Calculated properties

Mg(CH2N5)2·4H2O (P-1, #2) | r²SCAN with spin–orbit coupling | magnitude of the valence-band spin splitting 0.00 meV | spin-splitting coefficient αVB 0.00 eV Å | CB spin splitting 0.00 meV | linear spin-splitting coefficient of the conduction band 0.00 eV Å
CrUS3 (Pnma) | DFT (r2SCAN) | volume-normalised absorption cross-section of a small spherical particle in water over 400–700 nm 7.4 μm²/μm³ | volume-normalised absorption cross-section of a small spherical particle in water over 700–1350 nm 6.4 μm²/μm³
ZrCeN2Te (P2_1/m, #11) | DFT (r2SCAN) | mean Ce Bader volume 18.3 Å³ | mean Zr Bader volume 12.8 Å³ | mean N Bader volume 14.0 Å³ | mean Te Bader volume 41.2 Å³
Tl2SrPuS4 (P2/m) | r²SCAN+rVV10 | effective mass of electrons at an angle of 2° to the crystallographic a axis 2.6 m_0 | me*[010] 6.7 m_0
Mo3V3Ta2 (Immm, #71) | DFT (r2SCAN) | avg. Bader charge (Ta) 0.08 e | avg. Bader charge (V) 0.60 e | avg. Bader charge (Mo) -0.65 e
ZnPd2Ti4 (R-3m, #166) | DFT (r2SCAN) | volume per atom 16 Å³ per atom
Pb5Sc6 (Ibam, #72) | DFT (r2SCAN) | mean Sc Bader volume 13.4 Å³ | mean Pb Bader volume 38.0 Å³
NiIrPt (P4mm) | DFT (r2SCAN) | orbital-resolved DOS at EF for Ni 3d (eV⁻¹ per Ni atom) 0.86 | orbital-resolved DOS at EF for Ir 5d (eV⁻¹ per Ir atom) 0.71 | orbital-resolved DOS at EF for Pt 5d (eV⁻¹ per Pt atom) 0.52